Computed values

MnNi4Zn3 (I4/mmm) was studied in r2SCAN, where its bulk modulus equals 166 GPa.
Within r²SCAN+rVV10, Ba₅O₄ (I4/m) is found to have a bulk modulus of 52 GPa.
GaSrAs (P3m1) was studied in r2SCAN, where its bulk modulus equals 46 GPa.
Nb6RuPd (Pm-3) was studied in PBEsol, where its bulk modulus equals 214 GPa.
Ag₃Ca₄Li (Pmm2) was studied in r²SCAN+rVV10, where its bulk modulus equals 33 GPa.
Within r2SCAN, Sr2NiSi (R3m) is found to have a bulk modulus of 24 GPa.
Within r2SCAN, Ru₃Co₃Y₂B₄ (P6/mmm) is found to have a bulk modulus of 225 GPa.
As measured, K2CrO4 (Pnma) has a bulk modulus of 26 GPa. potassium chromate(VI) (Pnma) was studied in r²SCAN+rVV10, where its bulk modulus equals 34 GPa.
Within r2SCAN, SnV₆As (Pm3̄) is found to have a bulk modulus of 189 GPa.
Pt₂Ca₃Si₂ (Pbcm) was studied in r2SCAN, where its bulk modulus equals 79 GPa.
Within r²SCAN+rVV10, ErKTe₂ (R3̄m) is found to have a bulk modulus of 33 GPa.
Within r2SCAN, Ba3SbBO3 (P63/mmc) is found to have a bulk modulus of 48 GPa.
Co2CuGe2 (Pnma) was studied in r2SCAN, where its bulk modulus equals 145 GPa.
Ni₂Si₃ (Pnma) was studied in r2SCAN, where its bulk modulus equals 146 GPa.
Ba₃P₆O₆N₈ (P3̄) was studied in r2SCAN, where its bulk modulus equals 96 GPa.
SmInS3 (Pmc21) was studied in r²SCAN+rVV10, where its bulk modulus equals 77 GPa.